Simulation summary

* film of SrNb₄O₆(001) on cubic HfO₂(111): r²SCAN+rVV10 (remark: this method failed a lab check: work of separation) interfacial work of separation 1.16 J/m²
* film of TbAs(100) on ZnF₂(100): r²SCAN+rVV10 (remark: this method failed a lab check: work of separation) interfacial work of separation 1.12 J/m²
* film of Ru(0001) on Bi₂Ru₂O₇(111): r²SCAN+rVV10 interfacial work of separation 2.74 J/m², shortest interatomic distance across the interface 2.02 angstrom, work function difference (Ru minus Bi₂Ru₂O₇) 1.36 eV
* Pb(111) on an YF₃(010) substrate: r²SCAN+rVV10 (remark: this method failed a lab check: a work of adhesion's change between two substrates) interfacial work of separation 0.27 J/m², W_adh (upper limit 2 × metal surface energy) 0.27 J/m², Young–Dupré contact angle 114 °
* film of NiSi₂(110) on MgS(100): r²SCAN+rVV10 (remark: this method failed a lab check: work of separation) interfacial work of separation 0.56 J/m²
* film of TeO₃(01-12) on NaHF₂(01-12): r²SCAN+rVV10 interfacial work of separation 1.42 J/m², shortest interatomic distance across the interface 1.24 angstrom, interface dipole (ID) 1.89 eV
* film of ZnSnP₂(110) on InGaP₂(100) [zincblende (110)]: r²SCAN+rVV10 interfacial work of separation 1.88 J/m², shortest interatomic distance across the interface 2.35 angstrom, interfacial dipole step Δ_dip -0.10 eV
* film of Te(10-10) on SrS₂(112): r²SCAN+rVV10 interfacial work of separation 0.54 J/m², shortest interatomic distance across the interface 3.00 angstrom, interface dipole (ID) 0.43 eV
* Bi(0001) on a V₂C(110) substrate: r²SCAN+rVV10 interfacial work of separation 2.00 J/m², W_adh (upper limit 2 × metal surface energy) 0.62 J/m², Young–Dupré contact angle 0 °, interfacial spacing d 1.75 angstrom
* Ag(001) on a TiC(001) substrate: r²SCAN+rVV10 interfacial work of separation 1.61 J/m², W_adh (upper limit 2 × metal surface energy) 1.61 J/m², Young–Dupré contact angle 76 °, interfacial spacing d 2.34 angstrom
* film of Pt₂Si(100) on BaS(100): r²SCAN+rVV10 (remark: this method failed a lab check: work of separation) interfacial work of separation 0.98 J/m²
* Fm-3m HoS(100) on Pnma SrRuO3(010): r²SCAN+rVV10 interfacial work of separation 4.87 J/m², shortest interatomic distance across the interface 2.12 angstrom, work function difference (HoS minus SrRuO₃) -2.42 eV